Simulation summary

reaction Ru(cymene)(chd)* → Ru(cymene)* + chd* on Ru(10-15), chd: 1,3-cyclohexadiene, cymene: p-cymene
functional: RPBE//rev-vdW-DF2
remark: this method puts whole depositions too far uphill
ΔE_rxn (species adsorbed separately): -1.01 eV

amorphous SiO2 surface with an OH density of 4.1 nm⁻², reaction Mo(CO)6 → Mo(CO)5* + CO at a full inhibitor layer of 1,3-dimethylimidazol-2-ylidene (bound by IMe + H* → C5H9N2*; 0.7 per nm²), cell footprint 1.45 nm²
functional: HSE06-D3(BJ)//r2SCAN+rVV10
remark: not checked against measurements; one patch of a glass that a learned potential made; the slab has a lower form
reaction energy to the adsorbed products, relative to the separated reactants: -0.33 eV
reaction energy including product desorption, relative to the separated reactants: -0.10 eV

CCHCHCHCCHO(ads) → CCCHCHCCHO(ads) + H(ads) on the Mo(111) surface
functional: optB88-vdW//rev-vdW-DF2
remark: not checked against measurements
ΔE_rxn (species adsorbed separately): -0.62 eV

(2×1)-O/W(110) with 1/2 ML of O at 3-fold sites, reaction aniline → C6H6N* + H* (by C-H scission, with the H going to the surface's O), cell footprint 1.13 nm²
functional: optB88-vdW//r2SCAN+rVV10
remark: not checked against measurements
reaction energy to the adsorbed products, relative to the separated reactants: -0.27 eV

reaction RhF* → Rh* + F* on Rh(111) precovered with 9.9 AlF per nm², 1.01 nm² of surface per periodic cell
functional: r2SCAN+rVV10//rev-vdW-DF2
remark: this method puts whole depositions too far uphill; the layer rearranges into a higher form than its reference, and a lower one may exist; an adsorbed state may be short-lived; the slab's lower magnetic state isn't used
ΔE_rxn (species adsorbed separately): 1.13 eV